{"formula": "lithium niobite (LiNbO2)", "case": "Mn substituting for Li (Mn_Li), 25% Mn", "xc": "r2SCAN", "total magnetization of the cell [μ_B]": 4, "largest local spin magnetic moment μ_spin [μ_B]": 3.571}
{"formula": "Hf2LaNaO6", "sg": "Imm2", "case": "neutral La antisite on the Hf site (La_Hf), 30-atom cell", "xc": "PBEsol", "total magnetization of the cell [μ_B]": 0.999, "largest local spin magnetic moment μ_spin [μ_B]": 0.191}
{"formula": "InSbGeTe4", "sg": "R3m", "case": "neutral Sb vacancy (V_Sb), 28-atom cell", "xc": "HSE06", "remark": "doubtful", "total magnetization of the cell [μ_B]": 0.250, "largest local spin magnetic moment μ_spin [μ_B]": 0.042}
{"formula": "ZnTe", "sg": "P6422", "case": "Co substituting for Zn, 1 in 12", "xc": "PBEsol+SOC", "remark": "doubtful: the moment doesn't fit the electron count, so bands are partly filled on this k-mesh", "total magnetization of the cell [μ_B]": 2.873, "largest local spin magnetic moment μ_spin [μ_B]": 2.051, "largest absolute orbital contribution to an atom's magnetic moment [μ_B]": 0.214}
{"formula": "Al4TiO8", "sg": "C2/m", "case": "Zn substituting for Al (4-fold site), 1 in 12", "xc": "PBEsol", "total magnetization of the cell [μ_B]": 1, "largest local spin magnetic moment μ_spin [μ_B]": 0.132}
{"formula": "silver indium diselenide", "sg": "R-3m", "case": "vanadium substituting for Ag, 1 in 7", "xc": "r2SCAN", "remark": "doubtful: the moment doesn't fit the electron count, so bands are partly filled on this k-mesh", "total magnetization of the cell [μ_B]": 2.912, "largest local spin magnetic moment μ_spin [μ_B]": 2.646}
{"formula": "BiSrNO5", "sg": "P1", "case": "Sn substituting for Bi (Sn_Bi), 1 in 4", "xc": "r²SCAN+D3(BJ)-ATM", "total magnetization of the cell [μ_B]": 1, "largest local spin magnetic moment μ_spin [μ_B]": 0.137}
{"formula": "FeNaK2O3", "sg": "Cmme", "case": "Br substituting for O (Br_O) (next to 1 Fe), 1 in 12", "xc": "PBEsol", "total magnetization of the cell [μ_B]": 1, "largest local spin magnetic moment μ_spin [μ_B]": 3.391}
{"formula": "Lu2Ru2O7", "sg": "Fd-3m", "case": "Pb substituting for Ru, 1 in 8", "xc": "HSEsol", "total magnetization of the cell [μ_B]": 14, "largest local spin magnetic moment μ_spin [μ_B]": 1.414}
{"formula": "CaMnF5", "sg": "C2/c", "case": "In substituting for Ca, 1 in 4", "xc": "PBEsol", "remark": "not the ground state", "total magnetization of the cell [μ_B]": 17, "largest local spin magnetic moment μ_spin [μ_B]": 3.580}
{"formula": "In2Ga2SSe3", "sg": "Pm", "case": "neutral Ga vacancy (next to 1 Ga, 2 S and 1 Se), 32-atom cell", "xc": "LDA", "remark": "doubtful", "total magnetization of the cell [μ_B]": 0.031, "largest local spin magnetic moment μ_spin [μ_B]": 0.003}
{"formula": "Cu4MnSi2S7", "sg": "P1", "case": "neutral S vacancy (site 2 of 4), 28-atom cell", "xc": "r2SCAN", "total magnetization of the cell [μ_B]": 10, "largest local spin magnetic moment μ_spin [μ_B]": 4.410}
{"formula": "trirutile magnesium ditantalate", "case": "Fe substituting for Mg (Fe_Mg), 1 in 4", "xc": "r2SCAN", "total magnetization of the cell [μ_B]": 4, "largest local spin magnetic moment μ_spin [μ_B]": 3.556}
{"formula": "ScMg2SbO6", "sg": "R3", "case": "neutral Mg vacancy (V_Mg) (site 2 of 2), 40-atom cell", "xc": "r2SCAN", "total magnetization of the cell [μ_B]": 2, "largest local spin magnetic moment μ_spin [μ_B]": 0.310}
{"formula": "NaHCN2", "sg": "Pbcm", "case": "Ga substituting for C, 1 in 8", "xc": "r2SCAN", "total magnetization of the cell [μ_B]": 1, "largest local spin magnetic moment μ_spin [μ_B]": 0.569}
{"formula": "MnScF5", "sg": "C2/c", "case": "neutral Cu in an interstitial position (Cu_i), 28-atom cell", "xc": "r2SCAN", "total magnetization of the cell [μ_B]": 19, "largest local spin magnetic moment μ_spin [μ_B]": 4.388}